Simulation summary

C11b MoSi2 was studied in AM05, where its mean density of states in a window of roughly ±0.2 eV centred on EF equals 0.086 states/eV per atom.

the (010) La3LuO6 surface in Cm (7.7 Å film) was studied in DFT (r2SCAN), where its VBM depth below vacuum equals 4.2 eV.